{"compound": "LuCo₃", "space_group": "#12", "method": "DFT-r2SCAN", "DOS near E_F (about ±0.4 eV) [states/eV per atom]": 0.835, "near-E_F spin polarization [%]": -56.56, "maximum atom-resolved spin moment [μ_B]": 1.812}
{"compound": "LuInTeSe", "space_group": "Cm", "method": "PET-OMAD-S (machine-learned potential)", "Θ_D (elastic) [K]": 147.8}
{"compound": "Hf3Zr2S6Se4", "space_group": "P3m1", "system": "Sc substituting for Zr (next to 6 S), 1 in 6", "method": "rVV10", "remark": "doubtful", "net spin magnetisation per cell [μ_B]": 0.129, "maximum atom-resolved spin moment [μ_B]": 0.013}
{"compound": "Pd₄Al₇Co", "space_group": "#71", "system": "near configuration", "method": "DFT-r2SCAN", "remark": "doubtful", "DOS near E_F (about ±0.4 eV) [states/eV per atom]": 0.400, "near-E_F spin polarization [%]": -6.91, "net spin magnetisation per cell [μ_B]": 4.021, "defect–defect interaction energy (negative if attractive) [eV]": -0.190}
{"compound": "ScCu₄P₂", "space_group": "#166", "system": "(112̄0) facet, 9.8-Å-thick slab", "method": "r2SCAN+rVV10", "surface formation energy [J/m²]": 1.5}
{"compound": "HfSeTe", "system": "atomically thin sheet", "method": "DFT-HSE06", "remark": "doubtful", "IP [eV]": 5.2}
{"compound": "YbAgBi", "space_group": "P63mc", "system": "Pb substituting for Bi, 1 in 12", "method": "DFT-PBEsol", "remark": "doubtful: the average over energy may be far from the value at the Fermi level itself, and can even change the other way", "DOS near E_F (about ±0.4 eV) [states/eV per atom]": 4.298}
{"compound": "ZrSeTe", "system": "sheet", "method": "HSE12", "remark": "doubtful", "electron affinity χ [eV]": 4.6}
{"compound": "A15 Ti3Ir", "space_group": "Pm-3n", "system": "Zr substituting for Ir, 1 in 8", "method": "DFT-r2SCAN", "substitution energy E_sub [eV]": 3.5}
{"compound": "Ge₃S₂I₂", "space_group": "#12", "system": "atomically thin sheet, thickness 1 layer", "method": "DFT-HSE06", "IP [eV]": 5.6}
{"compound": "Y3Ru2Al9", "space_group": "Immm", "method": "DFT-HSE06", "DOS near E_F (about ±0.4 eV) [states/eV per atom]": 0.307}
{"compound": "TiSn₂PtSe₈", "space_group": "#156", "system": "neutral vacant tin site (site 2 of 2), 36-atom supercell", "method": "DFT (LDA)", "remark": "doubtful: the moment doesn't fit the electron count, so bands are partly filled on this k-mesh", "computed energy separation between the highest filled and lowest empty states [eV]": 0.000}